ZrSn$_{3}$S$_{8}$ [R$\bar{3}$m, no. 166], using the ZrSn$_{3}$Se$_{8}$ cell parameters
functional: sX-LDA
calculated band gap: 1.01 eV

SnP [C2/m, no. 12]
functional: r²SCAN+rVV10
calculated band gap: 0.47 eV

Fe$_{3}$PdO [Pm$\bar{3}$m, no. 221]
functional: HSE12
calculated band gap: 0.00 eV

NaBi2TaO6 [R3], +3% biaxial strain in the (10-10) plane
functional: mBEEF
calculated band gap: 3.38 eV

RbLiZrF$_{6}$ [P312, no. 149], using the CsLiZrF$_{6}$ cell parameters
functional: hybrid DFT (HSE06)
calculated band gap: 9.13 eV

TiNbGaAl [Pmmm, no. 47], +2% (100) biaxial strain
functional: optB86b-vdW
calculated band gap: 0.00 eV

Ti$_{3}$Se [R$\bar{3}$c, no. 167]
functional: vdW-DF2
calculated band gap: 0.00 eV

SrCdIn$_{2}$Sn [I4mm, no. 107]
functional: DFT (r2SCAN)
calculated band gap: 0.00 eV